According to r2SCAN+D3(BJ), monoclinic InPO (C2/m) has an average nearest-neighbor distance at the 3-coordinate O site of 2.123 Å.
At the r2SCAN+D3(BJ) level, monoclinic HfSbO4 (C2/m) shows an average nearest-neighbor distance at the 3-coordinate O site of 2.117 Å.
At the r2SCAN+D3(BJ) level, monoclinic W4Se5O3 (Cm) shows an average nearest-neighbor distance at the 3-coordinate O site of 2.078 Å.